Computed values

When the reaction Si-N + NH3 → Si-NH2 + H-N of one molecule with one Si-N bond in hydrogenated amorphous silicon carbonitride (a-SiCN:H, 39 at.% H, Si₃₆N₂₂C₂₈H₅₄ cell) (at one 1.72 Å bond picked as typical, with the attacked Si bonded to 2 N and 2 C, and the leaving N to 3 Si at angles of 113° and 121° to the bond) is calculated with rev-vdW-DF2 on r2SCAN+rVV10 geometries (remark: not checked against measurements; the glass is a bond-switching model), the energy of the pre-reaction complex relative to the gas-phase molecule and the bare glass is -0.42 eV.
We ran rev-vdW-DF2 on r2SCAN+rVV10 geometries on the reaction Si-O + H2O → Si-OH + H-O of one molecule with one Si-O bond in Na₂Si₂O₅ with an amorphous structure (at one 1.56 Å bond picked as typical, with the attacked Si bonded to 4 O, and the leaving O to 1 Si and 3 Na at angles of 112°, 113° and 144° to the bond) (remark: not checked against measurements; a learned potential made the glass; other bonds change too; the search is unsure in glasses with a metal; includes a lasting rearrangement of the glass) and found that its energy of the pre-reaction complex relative to the gas-phase molecule and the bare glass is -0.39 eV.
We ran rev-vdW-DF2 on r2SCAN+rVV10 geometries on the reaction P-O + H2 → P-H + H-O of one molecule with one P-O bond in BPSG dielectric containing three boron and two phosphorus atoms per 14 silicon atoms (represented by Si₂₈B₆P₄O₇₅) (at one 1.56 Å bond picked as typical, with the attacked P bonded to 4 O, and the leaving O to 1 P and 1 Si at an angle of 143° to the bond) (remark: not checked against measurements; the glass is a bond-switching model) and found that its energy of the pre-reaction complex relative to the gas-phase molecule and the bare glass is 0.35 eV.
We ran rev-vdW-DF2 on r2SCAN+rVV10 geometries on the reaction Si-CH3 + HBr → Si-Br + CH4 of one molecule with one Si-CH3 bond in Si₂₇C₁₈O₄₅H₅₄ model of organosilicate glass (SiCOH) with a methyl-to-silicon ratio of 2:3 (at one 1.84 Å bond picked as typical, with the attacked Si bonded to 3 O and 1 C, and the leaving C to 3 H and 1 Si at angles of 110°, 112° and 112° to the bond) (remark: not checked against measurements; the glass is a bond-switching model) and found that its energy of the pre-reaction complex relative to the gas-phase molecule and the bare glass is -0.36 eV.